First-principles data

At the optB86b-vdW level, AuBiBrK in P-3m1, trigonal shows a formation energy from the elements of -0.56 eV atom⁻¹.
At the r2SCAN+rVV10 level, the (014) surface of Cd2Cs4GeSiTe8 in Pca21, orthorhombic (remark: perhaps lowered by a distortion) shows a surface energy σ of 0.36 J/m^2.
According to DFT (r2SCAN), In3O in R-3m, rhombohedral has a theoretical band-gap energy of 0.00 eV.
According to vdW-DF3-opt2, CaSe2Te8Y2 in P-4m2, tetragonal has a magnetic moment of 0.00 Bohr magnetons per atom.
According to G₀W₀@r2SCAN, platinum ditelluride in P-3m1, trigonal has a τe at 2 eV (G₀W₀) of 5.2 fs, an electron IMFP at 2 eV (G0W0) of 3.4 nm, an electron IMFP at 5 eV (G0W0) of 2.2 nm, a G0W0 hole lifetime at 2 eV of 10.7 fs and a G0W0 hole inelastic mean free path at 2 eV of 7.4 nm.
According to DFT (r2SCAN), FeGa in P4/mmm, tetragonal has a formation energy from the elements of -0.10 eV atom⁻¹.
At the DFT-PBEsol level, Mg3N7Ti4 in C2/m, monoclinic shows a resistivity of a square wire of width 8 nm at 300 K of 51.9 μΩ cm.
At the Boltzmann transport at a constant relaxation time (r2SCAN's bands fitted to HSE06's, with spin-orbit coupling) level, GeSbSe in Pnna, orthorhombic (temperature: 600, bands: hse06, doping: 19) shows a thermopower at n = 10¹⁹ cm⁻³ and T = 600 K within the constant scattering time approximation of -369 μV K⁻¹, a conductivity mass of electrons (n = 10¹⁹ cm⁻³, T = 600 K) of 0.50 mₑ, an electron Fermi-surface complexity factor (carrier density 10¹⁹ cm⁻³, T = 600 K) of 2.3, a peak thermoelectric power factor (PF) for electrons at 600 K with a constant relaxation time of 10 fs of 23.4 μW/(cm K²), an n-type PF_max (best axis, 600 K, τ = 10 fs) of 38.6 μW/(cm K²) and an n-type power factor anisotropy at 600 K (best-axis peak over worst-axis value at the same doping) of 6.1.